Simulation summary

compound & system & theory & remark & harmonic wavenumber [cm-1] \\
\hline
SiO$_2$(101) (α-cristobalite, 4.9 single silanols/nm²) & band of the Ta-O stretch of OH bonded to Ta (the lower in wavenumber of 2 such; one mode per cell) at the reacting site before the step Ta-O-H* + HfCl4 → Ta-O-HfCl3* + HCl (earlier: TaCl5 binds at O-H and loses Cl as HCl, then H2O replaces the grafted group's Cl with OH, releasing HCl (four times)), 1.6 nm² cell & r²SCAN+rVV10 & such values missed their lab check in r2SCAN+rVV10 & 599 \\